Calculated properties

RhNi<sub>4</sub> in I4/m, no. 87, (1 1 0) surface, 11.9 Å thick layer
functional: HSE
remark: doubtful: the cells may be in different spin or electronic states, so their differences needn't come from the stated change
density of states within about 0.2 eV of the Fermi level: 0.259 states/eV per atom
spin polarisation near the Fermi level: -12.86 %
largest spin moment on one atom: 1.133 μB

MgNi<sub>4</sub>P<sub>2</sub> in R-3m, no. 166, (11-20) surface, 7.5 Å thick layer
functional: r²SCAN
density of states within about 0.2 eV of the Fermi level: 0.688 states/eV per atom